LC-ωPBE-D3(BJ)/SMD//B3LYP-D4 gives the wet chemical oxidation of the Si-Si bond of Si(SiH3)(OH)2-SiH3 (Si cluster model) with aqueous H2O2 (4 further explicit waters, etchant at 1 mol/L, multistep oxidation) (remark: this method missed its lab check; in ωB97M-V/SMD it lies below a neighboring minimum, so is no barrier from that side) a Gibbs energy of the first transition state relative to the separated reactants (Si-O forms and H transfer, 25 °C) of 68.9 kJ/mol.
HSE06 predicts that interstitial hydrogen close to the interface of a HfO2/SiO2 bilayer on (001)-oriented Si0.75Ge0.25 biaxially strained to the Si lattice constant (1.4 Å into the amorphous SiO2 from interface 1, the upper (001) face of Si0.75Ge0.25 against SiO2, bonded to 2 Si at charge +1, bonded to 1 Si at charge -1) (remark: one site in one model; its rebonding leaves an atom further out short of a bond; its depth differs with its charge; this method missed its lab check) has a transition level above valence band of Si0.75Ge0.25 (+1/0) of 0.32 eV, a transition level below conduction band of Si0.75Ge0.25 (+1/0) of 0.60 eV, a transition level above valence band of amorphous SiO2 (+1/0) of 4.43 eV, a transition level below conduction band of amorphous SiO2 (+1/0) of 3.04 eV, a transition level above valence band of amorphous HfO2 (+1/0) of 3.77 eV and a transition level below conduction band of amorphous HfO2 (+1/0) of 1.79 eV.